| compound | case | functional | remark | result |
|---|---|---|---|---|
| bare (010) face of beta-Ga2O3 | Si atom (in C4H12N2Si; bonded to 2 N, and to 2 O of the surface) of reacted SiH(NMe2)3 (split into C4H12N2Si (on Ga and O), H (on Ga) and C2H6N (on Ga)), coverage 0.73 × 10¹⁴ cm⁻² | PBEsol ΔSCF on r²SCAN+rVV10 geometries | its lab check passed, but had no case like this; the surface is metastable, as it has a lower form; other products may be lower | Si 2p3/2 binding energy (referenced to the vacuum level of the adsorbate-free surface, calibrated to one measured line) 107.93 eV |
| Si(100)-(2×1), with one F on each dimer atom | surface Si atom (bonded to 3 Si, and to N of the adsorbate; 1.4 Å below the adsorbate-free surface's top heavy atom) beside reacted HfCp(NMe2)3 (split into C9H17FHfN2 (with F from the slab, with no bond to the surface) and C2H6N (on Si)), coverage 0.85 per nm² | HSE06 ΔSCF on r²SCAN+rVV10 geometries | its lab check passed, but had no case like this; other products may be lower; less sure, as electrons probably drifted into a level that the hole pulls down | Si 2p3/2 binding energy (referenced to the vacuum level of the adsorbate-free surface, calibrated to one measured line) 106.21 eV; Si 2p3/2 core-level shift with respect to the substrate line 0.49 eV |
| clean p(2×2)-reconstructed Si0.5Ge0.5(100) surface with asymmetric dimers | surface Si atom (bonded to 2 Si and Ge, and to N of the adsorbate; 0.6 Å below the adsorbate-free surface's top heavy atom) beside intact adsorbed HNMe2, coverage 0.82 × 10¹⁴ cm⁻² | PBEsol ΔSCF on r²SCAN+rVV10 geometries | one random arrangement of the alloy | Si 2p3/2 binding energy (referenced to the vacuum level of the adsorbate-free surface, calibrated to one measured line) 104.82 eV; Si 2p3/2 core-level shift with respect to the substrate line 0.53 eV |
| surface-hydroxylated anatase TiO2(001) (4.7 OH_t/nm²) | Si atom (in C4H12NSi; bonded to 2 H and N, and to O of the surface) of the adsorbed product of the step O-H* + SiH2(NEt2)2 → O-SiH2(NEt2)* + HNEt2, coverage 0.78 × 10¹⁴ cm⁻² | r²SCAN ΔSCF on r²SCAN+rVV10 geometries | its lab check passed, but had no case like this; the real surface's full reconstruction is left out; the product may have lower forms | Si 2p3/2 binding energy (referenced to the vacuum level of the adsorbate-free surface, calibrated to one measured line) 106.31 eV |